First-principles data

At the PBEsol level, orthorhombic Au2Ag6P in Immm, orthorhombic shows a ΔE_f of 0.04 eV atom⁻¹.

According to HSE06, trigonal PdAuSb2 in P-3m1, trigonal (remark: doubtful: it includes the strain energy of another functional's geometry) has a ΔE_f of -0.31 eV atom⁻¹.

According to LDA, trigonal ordered Hf0.5Zr0.5S1.75Se0.25 in P3m1, trigonal (remark: doubtful: it includes the strain energy of another functional's geometry) has a ΔE_f of -1.64 eV atom⁻¹.

According to PET-OMat-S (machine-learned potential), orthorhombic CoPtCuAl3 in Cmmm, orthorhombic has a ΔE_f of -0.59 eV atom⁻¹.